We ran r2SCAN + spin-orbit coupling on CrHfTa (Imma) and found that its local orbital moment on Cr for spin quantisation along the a axis is -0.158 Bohr magnetons.
We ran r2SCAN + spin-orbit coupling on Ni2Pt2V (C2/m) and found that its V orbital moment for magnetization along the b axis is -0.007 Bohr magnetons, its Ni orbital moment for magnetization along the b axis is 0.014 Bohr magnetons, its orbital magnetic moment of vanadium with spins along [−0.15 0 1] is -0.005 Bohr magnetons, its orbital magnetic moment of nickel with spins along [−0.15 0 1] is 0.028 Bohr magnetons and its orbital magnetic moment of platinum with spins along [−0.15 0 1] is 0.032 Bohr magnetons.
We ran r2SCAN + spin-orbit coupling on Ti2FeRh9 (P4/mmm) and found that its Fe orbital magnetic moment (spin quantization axis along c) is 0.054 Bohr magnetons and its local orbital moment on Fe for spin quantisation along the a axis is 0.054 Bohr magnetons.
We ran r2SCAN + spin-orbit coupling on AuO6RhSr2 (C2/m) and found that its orbital magnetic moment of rhodium with spins along [−0.30 0 1] is 0.089 Bohr magnetons.